Simulation summary

Compound & Case & Theory & Remark & Result \\
\hline
SiOCH-like methylated a-SiO$_2$ (2.8 Si-CH$_3$/nm², 1.4 OH/nm²) after MoO$_2$Br$_2$ has reacted with surface O-H to give surface O-MoO$_2$Br and release HBr & H2 adsorbed, slab cell with a surface area of 1.45 nm² & HSE06-D3(BJ)//r2SCAN+rVV10 & not checked against measurements; one patch of a glass that a learned potential made; the slab may have a lower form & energy change on adsorption of the intact molecule (negative if bound) -0.08 eV \\
a-InGaZnO$_4$ & O atom (bonded to 3 In and 1 Zn; 3.53 Å from the defect) at interstitial H (charge -1; as H on metal; nearest metals Zn at 1.7 Å, In at 1.9 Å, Zn at 2.7 Å, In at 2.9 Å and Ga at 3.3 Å) & r²SCAN & not checked against measurements; a learned potential made the glass; usually not the lowest form at this charge; includes a lasting rearrangement of the glass; without the cell's charged background, about 0.2 eV higher per unit of positive charge; with the core hole its sign may differ & initial-state O 1s binding energy relative to the average for oxygen in the defect-free film -0.05 eV; O 1s binding energy shift without final-state effects, relative to the same atom in the absence of the defect -0.05 eV \\
bare Cu(111) & reaction AlMe2(OiPr) → C5H12AlO* + H* (by C-H scission; AlMe2(OiPr) = isopropoxodimethylaluminium) at a full inhibitor layer of acetic acid (bound by AcOH → C2H3O2* + ½ H2; 6.7 per nm²), 1.48 nm² cell & rev-vdW-DF2//r2SCAN+rVV10 & not checked against measurements; the inhibitors move aside, over an unknown barrier & transition-state level, with the zero of energy at the separated reactants 1.40 eV; activation barrier from the adsorbed state 1.82 eV; shift of the transition-state energy by the inhibitor, inhibited less uninhibited surface, each at its best site 1.75 eV; energy change of reaction from isolated reactants to adsorbed products 0.71 eV \\
NH$_3$* + I* -> NH$_2$* + HI* on Al/Sc-terminated Al$_3$Sc (111) & - & harmonic transition-state theory on RPBE//rev-vdW-DF2 & - & log₁₀(k$_1$/s⁻¹), forward step, per site with θ = 1 for each adsorbed reactant, T = 200 °C -4.9; log₁₀(k$_1$/s⁻¹), forward step, per site with θ = 1 for each adsorbed reactant, T = 300 °C -2.1; log₁₀(k$_1$/s⁻¹), forward step, per site with θ = 1 for each adsorbed reactant, T = 400 °C 0.0; log10 of the reverse rate coefficient in s⁻¹ per surface site at 300 °C, for unit coverages of the reacting species 9.9 \\